Calculated properties

Formula, Space group, Case, Theory, Remark, Result
alpha-quartz SiO2, P3221, "S on O's site next to Sn on Si's site, net spin 0 μB at charge +2 and 1 μB at charge +1, in a metastable form at charge +1", HISS, it has rearranged away from the named sites; one charge is never the lowest (negative U); such values missed their lab check, "E_rel (q = +2, from the q = +1 geometry) 1.93 eV; E_rel (q = +1, from the q = +2 geometry) 2.21 eV"
AlN (aluminum nitride), -, "Va_{N}-Hf_{Al} pair, total magnetic moment 1 μB for q = +1 and 2 μB for q = 0", HISS, such values missed their lab check, "E_rel (q = +1, from the q = 0 geometry) 0.79 eV; Huang–Rhys factor S for relaxation in charge state +1 from the geometry of charge state 0 14; effective phonon frequency ħΩ for charge state +1 in the +1/0 configuration coordinate diagram 46 meV; E_rel (q = 0, from the q = +1 geometry) 0.78 eV; Huang–Rhys factor S for relaxation in charge state 0 from the geometry of charge state +1 14; effective phonon frequency ħΩ for charge state 0 in the +1/0 configuration coordinate diagram 47 meV"